First-principles data

formula	space group	method	DOS near EF (about ±0.4 eV) [states/eV per atom]
CaMgAl4	No. 216	r2SCAN+D3(BJ)	0.485